DFT results

V3Sb(100) grown on nickel germanide (001) by r2SCAN+rVV10 -> work of interfacial separation 3.14 J/m², minimum interfacial distance 2.29 angstrom, work function difference (V3Sb minus NiGe) -1.02 eV